diamond cubic Si [#227], complex formed by lithium at an interstitial site and oxygen at an interstitial site (Li$_{\mathrm{i}}$–O$_{\mathrm{i}}$), charge +1, Cs symmetry, local vibrational mode: the 2nd highest of 4
functional: PBEsol at r2SCAN's lattice
harmonic vibrational frequency (64-site supercell, single k-point): 578 1/cm

reaction H2* + Cl* → HCl* + H* on Mo/N-terminated β-Mo2N(001)
functional: harmonic transition-state theory on optB88-vdW//rev-vdW-DF2
remark: the same calculation in rev-vdW-DF2 missed its lab check on barriers
base-10 logarithm of the per-site forward rate constant in s⁻¹ at 200 °C and unit coverages: -3.3
base-10 logarithm of the per-site forward rate constant in s⁻¹ at 300 °C and unit coverages: -0.3
base-10 logarithm of the per-site forward rate constant in s⁻¹ at 400 °C and unit coverages: 1.9
log10 k$_{b}$ (s⁻¹ per site, unit coverages) at 300 °C: 12.6

interstitial O$_{2}$ in amorphous InGaZnO_x (In:Ga:Zn = 5:1:3), at the edge of a void, where it stays an S = 1 O$_{2}$ molecule at net charge 0, neither O attached to a metal atom
functional: HISS
remark: a learned potential made the glass; not checked against measurements, and a related check on crystals missed; one site in one model
transition level ε(0/-2) measured down from the CBM: 0.37 eV
transition level ε(0/-1) measured down from the CBM: 0.57 eV
transition level ε(-1/-2) measured down from the CBM: 0.16 eV

wurtzite AlN doped with O (6.25% of anion sites), charge-compensated by cation vacancies (2.08% of cation sites), (0001) film at +2% biaxial strain, Al47N45O3 cell, single domain
functional: DFT-LDA
remark: not checked against measurements
piezoelectric stress coefficient e$_{33}$: 2.06 C/m2
piezoelectric stress coefficient e$_{31}$: -0.65 C/m2
piezoelectric stress coefficient e$_{15}$: -0.24 C/m2
thin-film piezoelectric stress constant e31,f (clamped): -1.43 C/m2

B-Ta$_{2}$O$_{5}$, substitutional gadolinium on the tantalum site (Gd$_{\mathrm{Ta}}$)
functional: DD-RSH-CAM
shortest Gd–O bond length, q = 0: 2.11 Å
displacement of Gd from the lattice site in charge state 0: 0.40 Å
shortest Gd–O bond length, q = -1: 2.14 Å
displacement of Gd from the lattice site in charge state -1: 0.21 Å
shortest Gd–O bond length, q = -2: 2.13 Å
displacement of Gd from the lattice site in charge state -2: 0.15 Å

amorphous phase of InGaZnO$_{4}$ (270 K/ps quench), O atom (bonded to 1 In and 2 Ga at 1.81 to 2.15 Å), undefected host, quenched structure no. 6
functional: HSE06 on r2SCAN geometries
remark: such values missed their lab check; a learned potential made the glass
nuclear quadrupole coupling constant C_Q of ¹⁷O: -4.54 MHz

2H-WSe2 [P63/mmc], O on Se's site next to interstitial H, 2H polytype, at the measured lattice, charge -1, atom: W with 1 O at 2.21 Å and 5 Se at 2.52 to 2.57 Å, 2.2 Å from the defect
functional: PBEsol ΔSCF on r2SCAN geometries
remark: such values missed their lab check, which had only other elements
W 4f core-level shift (CLS) referenced to the ideal bulk crystal: -0.32 eV

gaseous BH2(SiMe3), name: (trimethylsilyl)borane
functional: ωB97M-V without VV10//ωB97X-D3(BJ)
μ: 0.49 D

half-Heusler MgPdSb [F-43m]
functional: TASK
remark: not checked against measurements
ballistic-limit conductance per cross-sectional area, current crossing the (001) plane: 0.648 ×10¹⁵ S/m²
ballistic-limit conductance per cross-sectional area, current crossing the (110) plane: 0.639 ×10¹⁵ S/m²
ballistic-limit conductance per cross-sectional area, current crossing the (111) plane: 0.672 ×10¹⁵ S/m²
⟨G/A⟩ in the ballistic limit, averaged over all plane normals: 0.654 ×10¹⁵ S/m²

the reaction Ta(cyclo[CCHCHCHCH])* → Ta* + cyclo[CCHCHCHCH]* on Si-terminated TaSi2(10-12)
functional: harmonic transition-state theory on RPBE//rev-vdW-DF2
log10(k$_{f}$/s⁻¹) at 200 °C: -19.1
log10(k$_{f}$/s⁻¹) at 300 °C: -13.4
log10(k$_{f}$/s⁻¹) at 400 °C: -9.3
log10 k$_{b}$ (s⁻¹ per site, unit coverages) at 300 °C: 4.6

the gas-phase dissociative ionization e⁻ + TiF2(NH2) → TiF(NH2) + F⁺ + 2 e⁻
functional: B2GP-PLYP-D3(BJ)//ωB97X-D3(BJ)
remark: not checked against measurements
thermochemical threshold at 0 K: 23.85 eV

aq. reaction producing CH$_{3}$COOH + Si(OSiH$_{3}$)$_{4}$ from CH$_{3}$C(O)OOH + Si(SiH$_{3}$)(OSiH$_{3}$)$_{3}$, solutes in molecular (undissociated) form, 1 M in pure water, implicit solvation only
functional: ωB97M-V/SMD//B3LYP-D4
remark: checked against only a few measurements
reaction Gibbs energy Δ$_{r}$G at 25 °C: -548.8 kJ mol⁻¹
electronic reaction energy ΔE: -555.7 kJ mol⁻¹

gaseous C2H5Cl, name: chloroethane
functional: ωB97X-D3(BJ)
length of the shortest C-H bond: 1.089 Å
r$_{max}$(C–H): 1.094 Å
r(C-C): 1.515 Å
internuclear distance of the C–Cl bond: 1.789 Å

interstitial H in amorphous In-Ga-Zn oxide (In:Ga:Zn = 1:2:1), 171-atom sample no. 7
functional: HSE06 (relaxed in HSE06) + transition-state theory with r2SCAN prefactors
remark: a learned potential made the glass; the activation energy is too high, to judge by measurements
base-10 logarithm of the defect diffusivity in cm²/s at 100 °C, Fermi energy at the conduction band edge, with trapping at charge -1: -16.8
base-10 logarithm of the defect diffusivity in cm²/s at 300 °C, Fermi energy at the conduction band edge, with trapping at charge -1: -11.5
base-10 logarithm of the defect diffusivity in cm²/s at 400 °C, Fermi energy at the conduction band edge, with trapping at charge -1: -10.1

GaN in the flat-layer P6_3/mmc-type hexagonal structure (planarity imposed), 4.17% of cation sites occupied by B, on a wurtzite-phase (0001) template at -3% epitaxial strain, single quasirandom Ga$_{46}$B$_{2}$N$_{48}$ supercell
functional: r2SCAN+rVV10
remark: not checked against measurements
lattice constant a: 3.056 Å
c lattice parameter: 5.913 Å

GaCl⁻ formation through loss of neutral OH in DEA to gaseous GaCl(OH)
functional: r2SCAN-D4//ωB97X-D3(BJ)
remark: not checked against measurements
thermochemical threshold at 0 K: 1.86 eV

SiF$_{3}$I(ads) on NbSi$_{2}$(10$\bar{1}$2) with Si termination
functional: optB88-vdW//rev-vdW-DF2
remark: the same calculation in rev-vdW-DF2 missed its lab check
surface binding energy of the adsorbate, E$_{b}$ (negative if bound): -0.39 eV
formation energy relative to HF(g), SiH$_{4}$(g), HI(g) and H$_{2}$(g): -4.99 eV

TiCl$_{4}$ on an aminated monoclinic HfO$_{2}$(001) slab with 3.8 bridging NH$_{2}$ and 3.8 bridging OH per nm², molecular adsorbate, areal density 0.95 nm⁻²
functional: rev-vdW-DF2//r2SCAN+rVV10
remark: not checked against measurements; the surface is metastable, as it has a lower form
adsorption energy, negative when adsorption is favourable: -1.51 eV

polar orthorhombic Hf$_{0.5}$Zr$_{0.5}$O$_{2}$ (space group 29) with a cation-site Ti fraction of 6.25%, σ = 0, single SQS configuration, Hf$_{15}$Zr$_{15}$Ti$_{2}$O$_{64}$
functional: DFT-LDA
remark: not checked against measurements
B$_{VRH}$: 223 GPa
shear modulus G (VRH): 113 GPa

rutile TiO2 with 1 Y for Ti and 1 Ta for Ti in 16 formula units, lowest arrangement found, stress-free, space group Cm, the ideal rutile cell's axes a ≤ b
functional: DFT-LDA
remark: the same calculation in PBEsol on the r2SCAN+rVV10 structure missed its lab check; the rutile cell can't hold a distortion that may lower it
electronic dielectric constant along a: 7.05
bb component of the electronic dielectric tensor: 7.05
ε$_{∞}$ along c: 8.28

amorphous SiO2 with 4.1 OH per nm², reaction O-[C4H12NSi]* + Ru(EtCp)(dmpd) → O-Ru(EtCp)* + [C4H12NSi]dmpd (Ru(EtCp)(dmpd) = (2,4-dimethylpentadienyl)(ethylcyclopentadienyl)ruthenium) at a full inhibitor layer of bis(dimethylamino)dimethylsilane (bound by SiMe2(NMe2)2 + H* → SiC4H12N* + C2H7N; 2.1 per nm²), less one molecule per cell,, 1.45 nm² cell
functional: HSE06-D3(BJ)//r2SCAN+rVV10
remark: not checked against measurements; from a constrained structure, not a true saddle; one patch of a glass that a learned potential made; the reference layer relaxed to a lower form; the slab has a lower form
transition-state energy relative to the separated reactants: 3.05 eV
E$_{TS}$ − E$_{IS}$, with the adsorbed state as initial state (IS): 4.01 eV

superlattice built from repeated rutile TiO$_{2}$/SnO$_{2}$ (110) bilayers, fully relaxed P2/m cell, repeat of 2 + 1 cation layers
functional: HSE06 on r2SCAN+rVV10 geometries
remark: not checked against measurements; the rutile cell can't hold a distortion that may lower it
calculated band-gap energy: 3.73 eV

polar orthorhombic Hf$_{0.5}$Zr$_{0.5}$O$_{2}$ (space group 29) with cation-site B at 6.25% and compensating O vacancies on 1.56% of the O sublattice, zero stress, single Hf$_{15}$Zr$_{15}$B$_{2}$O$_{63}$ SQS, homogeneous polarization switching via Pbcm, O ions crossing the cation planes
functional: r2SCAN+rVV10
remark: this method missed its lab check; real films switch at far lower fields
intrinsic coercive field from the maximum slope of the switching path, forward: 32.7 MV/cm
intrinsic coercive field from max. dE/dP along the path, backward switching: 20.8 MV/cm

gaseous CH2SiH3, name: silylmethyl radical
functional: r2SCAN-D4//ωB97X-D3(BJ)
remark: not checked against measurements
first vertical ionization energy: 9.49 eV
adiabatic ionisation energy to the rearranged cation: 7.15 eV
E(neutral) − E(anion) with both at the neutral equilibrium geometry: 0.54 eV
anion vertical detachment energy: 1.12 eV

breaking of the Si–O bond in the SiO$_{2}$ model compound Si(OH)$_{3}$-OSiH$_{3}$ by HF combined with H$_{3}$PO$_{4}$ under aqueous conditions, explicit solvation by 3 extra waters, 1 molar etchant in preassociated form, associative channel
functional: LC-ωPBE-D3(BJ)/SMD//B3LYP-D4
remark: this method missed its lab check
Gibbs energy of activation at 25 °C taken as the largest increase from the reactants or any preceding minimum: 52.8 kJ mol⁻¹
log10 k (Eyring, per bond, k in s⁻¹, 25 °C, 1 M preassociated etchant): 3.5

fluorinated monoclinic ZrO2(-111), with 18.0 F per nm², etch step *ZrF5 + *O + HF(g) + HF(g) → *ZrF5-F + *O-H + HF(g) (HF splitting its H-F bond over ZrF5 and O, with a second HF as the proton's relay), in-plane cell area of 1.33 nm²
functional: RPBE//r2SCAN+rVV10
remark: not checked against measurements; the surface is metastable, as it has a lower form
ΔE$_{ads}$ of the co-adsorbed reactant pair (negative if favorable): 0.02 eV

gas-phase abstraction Ru(cymene)(tmm) + CH3 → Ru(cyclo[C(C(CH3)2)CHCHC(CH3)CHCH])(tmm) + CH4, cymene: p-cymene, tmm: trimethylenemethane
functional: PW6B95-D3(BJ)//ωB97X-D3(BJ)
remark: the same calculation in ωB97M-V missed its lab check on transition metals' reaction enthalpies
ΔH$_{rxn}$ at 298 K: -85.5 kJ mol⁻¹

first transition state for Si–O bond cleavage in SiF$_{3}$-OSiH$_{3}$ (SiO$_{2}$ cluster model) by H$_{2}$SO$_{4}$ in water, 3 further explicit waters, etchant at 1 mol/L, its parts already together, associative path; at this point: Si-O forms
functional: ωB97M-V/SMD//B3LYP-D4
Wiberg bond order (WBO) of the silicon–oxygen bond to the leaving group: 0.75
intrinsic atomic orbital partial charge on the central silicon atom: 2.05 e
leaving O atom charge (IAO): -1.01 e
Si-O Wiberg bond order (forming bond): 0.26

gaseous YMe2(OH), name: hydroxodimethylyttrium
functional: ωB97M-V//ωB97X-D3(BJ)
ΔE$_{relax}$ (cation, neutral geometry → cation geometry): -0.69 eV
change in anion energy upon geometry optimization from the neutral structure: -0.18 eV

Sc-doped rutile TiO$_{2}$ with 2 Sc replacing Ti and 1 O vacancy per 8 formula units, most stable of the arrangements considered, (110) epilayer, -2% equibiaxial strain, symmetry Imm2
functional: GGA-PBEsol
remark: not checked against measurements; for one orientation of the dopants
energy of the strained cell relative to the stress-free cell: 38.6 meV per formula unit
mean in-plane stress (positive for tension): -9.3 GPa

hexagonal Zr$_{2}$TlC [#194], relaxed using the r2SCAN functional
functional: HSE
ballistic-limit conductance per cross-sectional area, current crossing the (0001) plane: 0.136 ×10¹⁵ S/m²
ballistic-limit conductance per cross-sectional area, current crossing the (10$\bar{1}$0) plane: 0.413 ×10¹⁵ S/m²
ballistic-limit conductance per cross-sectional area, current crossing the (11$\bar{2}$0) plane: 0.395 ×10¹⁵ S/m²
ballistic-limit conductance per cross-sectional area, current crossing the (10$\bar{1}$1) plane: 0.407 ×10¹⁵ S/m²

gaseous Hf(NH2)2(NMe2), name: diamido(dimethylamido)hafnium
functional: CCSD(T)//ωB97X-D3(BJ)
remark: not checked against measurements
first vertical ionization energy: 5.73 eV
adiabatic ionization energy (AIE): 5.64 eV
E(neutral) − E(anion) with both at the neutral equilibrium geometry: 0.28 eV
adiabatic EA: 0.41 eV
anion vertical detachment energy: 0.61 eV